First-principles data

When the (10-11) beta-MoB2 surface is calculated with r2SCAN+rVV10, the surface energy is 3.18 J/m2.

We ran r2SCAN+rVV10 on the (211) surface of Au2ZrAl [Fm-3m] and found that its surface energy is 1.56 J/m2.

When the (111) surface of Sc3GaO [Pm-3m] is calculated with r2SCAN+rVV10, the surface energy is 1.57 J/m2.

When the (10-12) surface of Os2B3 [P63/mmc] is calculated with r2SCAN+rVV10, the surface energy is 3.53 J/m2.

We ran r2SCAN+rVV10 on the (001) surface of Y2SnTe [P4/mmm] and found that its surface energy is 0.77 J/m2.

When the (100) facet of aluminum silicide (AlSi31) [I-43m, No. 217] (another cut) is calculated with r²SCAN, the surface energy is 1.51 J/m2.

When the (211) ordered ZnSe0.0625S0.9375 surface [I-43m, No. 217] is calculated with r²SCAN (remark: may be polar), the surface energy is 0.92 J/m2.

When the (211) facet of iron silicide (FeSi31) [I-43m, No. 217] (no spin) is calculated with r²SCAN, the surface energy is 1.43 J/m2.

We ran r2SCAN+rVV10 on the (110) La2SbTe surface [P4/mmm, No. 123] and found that its surface energy is 0.65 J/m2.

When the (111) facet of HfAu2Zn intermetallic [Fm-3m, No. 225] (another cut) is calculated with r2SCAN+rVV10, the surface energy is 1.68 J/m2.

When the (001) facet of calcium cobalt germanide (CaCo2Ge2) [I4/mmm, No. 139] (another cut, no spin) is calculated with r2SCAN+rVV10, the surface energy is 1.40 J/m2.

When the (11-23) surface of ScAuAl [P-62c] is calculated with r²SCAN, the surface energy is 1.55 J/m2.

When the (010) facet of LaRhIn2 intermetallic [Cmcm, No. 63] is calculated with r2SCAN+rVV10, the surface energy is 1.14 J/m2.

When the (100) facet of Sc2Au2Sn intermetallic [P4/mbm, No. 127] is calculated with r²SCAN, the surface energy is 1.19 J/m2.

Measurements on the (110) surface of InP (F-43m) find a surface energy of 0.86 J/m² ((110) face, fracture surface energy). When the (110) surface of zinc-blende InP [F-43m] is calculated with r2SCAN+rVV10, the surface energy is 0.85 J/m2.

We ran r²SCAN on the (102) facet of lanthanum magnesium silicide (LaMg2Si2) [P4/mmm, No. 123] and found that its surface energy is 1.19 J/m2.